Calculated properties

Sc3NiAl5 [P31m], neutral Al vacancy (9-fold site), 27-atom cell | DFT-PBEsol | density of states within about 0.4 eV of the Fermi level: 0.471 states/eV per atom